Within r2SCAN+D3(BJ), Nb1 Se6 Te2 V3 in P3m1 is found to have a mass per unit volume of 6.086 g cm⁻³, a mean NN distance of 2.556 Å, an a of 3.435 Å, a cell parameter along the c axis of 26.02 Å and a mean distance d_avg of the 6 nearest atoms from the V site of 2.566 Å.
Within r²SCAN, Au1 Fe1 Ga2 Rh4 in P4/mmm is found to have a mass per unit volume of 11.79 g cm⁻³, a mean NN distance of 2.609 Å, an a of 4.232 Å, a cell parameter along the c axis of 6.318 Å and a mean distance d_avg of the 8 nearest atoms from the Au site of 2.708 Å.
HfNbCSi in R3m was studied in r²SCAN, where its mass per unit volume equals 8.742 g cm⁻³, its mean NN distance equals 2.350 Å, its a equals 3.231 Å, its cell parameter along the c axis equals 19.64 Å and its mean distance d_avg of the 3 nearest atoms from the Nb site equals 2.223 Å.
Al2 Mn6 O1 in P3̄m1 was studied in r²SCAN, where its mass per unit volume equals 5.436 g cm⁻³, its mean NN distance equals 2.184 Å, its a equals 5.607 Å, its cell parameter along the c axis equals 4.483 Å and its average first-shell bond length around the Mn site equals 2.044 Å.
Ni2PdIn4 in R-3m was studied in r²SCAN, where its mass per unit volume equals 8.438 g cm⁻³, its mean NN distance equals 2.627 Å, its a equals 4.123 Å, its cell parameter along the c axis equals 27.40 Å and its mean distance d_avg of the 8 nearest atoms from the Pd site equals 2.739 Å.
Cl6 Cs1 Na1 Tl1 Y1 in F4̄3m was studied in r²SCAN, where its mass per unit volume equals 3.663 g cm⁻³, its mean NN distance equals 2.853 Å, its a equals 10.63 Å and its mean distance d_avg of the 12 nearest atoms from the Tl site equals 3.757 Å.
Within r²SCAN, Nb2TaAu2 in I4/mmm is found to have a mass per unit volume of 14.31 g cm⁻³, a mean NN distance of 2.840 Å, an a of 3.396 Å, a cell parameter along the c axis of 15.31 Å and a mean distance d_avg of the 14 nearest atoms from the Ta site of 3.038 Å.
Within rev-vdW-DF2, Mo2 Te6 Ti1 in C2/m is found to have a mass per unit volume of 7.095 g cm⁻³, a mean NN distance of 2.716 Å, an a of 17.59 Å, a unit-cell edge length b of 3.571 Å, a cell parameter along the c axis of 8.107 Å and a lattice parameter β (conventional cell) of 112.5 degrees.